Simulation summary

When ZrZnP (space group P-62m) (+2.4% uniaxial strain along [0001]) is calculated with PBEsol, the calculated energy gap is 0.00 eV.
We ran PBEsol on PbSi5N8 (space group R-3m) (+4.5% biaxial strain in the (0001) plane) and found that its minimum optical phonon frequency ω_min at the Γ point (imaginary modes negative) is 115.9 cm⁻¹.
We ran LDA on Na2Cd3Te4 (space group P-43m) (remark: without LO-TO splitting) and found that its maximum zone-center phonon frequency (no LO-TO splitting) is 236 cm⁻¹.
We ran MACE-MPA-0 (machine-learned potential) on SiCO4 (space group P4/nbm) and found that its cell volume per atom is 7.0 Å³ per atom.
When CsScHf2O6 (space group P4/mmm) is calculated with MACE-MPA-0 (machine-learned potential), the cell volume per atom is 14.0 Å³ per atom.
We ran r2SCAN on Sr2HfFeO6 (space group Fm-3m) (remark: doubtful) and found that its net magnetic moment μ is 0.20 Bohr magnetons per atom.
When Cd4Te3Se (space group P-43m) (+3% biaxial strain in the (111) plane, other dimensions held) is calculated with PBE+D3(BJ), the E_strained − E_unstrained is 16.49 meV atom⁻¹ and the average in-plane stress (tensile positive) is 2.458 GPa.
When HgSnAsBi (space group R3m) (at 2 GPa) is calculated with PBE, the unit-cell parameter a is 4.501 Å, the c is 22.98 Å, the density is 7.455 g/cm3, the average nearest-neighbor distance is 2.722 Å, the shortest center-to-vertex distance in the Sn coordination polyhedron is 2.764 Å and the longest Sn bond length in the first coordination shell is 2.912 Å.
We ran PW91 on fcc Pd (remark: doubtful) and found that its density of states within about 0.4 eV of the Fermi energy is 1.667 states/eV per atom.
When Gd4Co4Ge7 (space group I4/mmm) is calculated with PBE+U, the unit-cell parameter a is 13.86 Å and the c is 5.422 Å.
When Al2TaNbN4O2 (space group P1) (+1% biaxial strain in the (001) plane) is calculated with SevenNet-l3i5+D3(BJ) (machine-learned potential), the cell volume per atom is 16.6 Å³ per atom.
We ran LDA on GeSnSe2 (space group P4mm) and found that its cell volume per atom is 23.8 Å³ per atom.